Calculated properties

formula	symmetry	case	theory	remark	isotropic ⁷⁵As hyperfine coupling a [MHz]	axial ⁷⁵As hyperfine coupling b (A∥ = a + 2b) [MHz]
zinc-blende GaAs	F-43m	vacancy of Ga, charge 0, spin 3/2, about C3v symmetry, nucleus: As with 4 Ga at 2.45 to 2.47 Å, 7.96 Å from the atom with the most spin, mean of 3 alike	DD-PBE0 on HSE06 geometries	the isotropic part lacks core polarization	6.63	4.84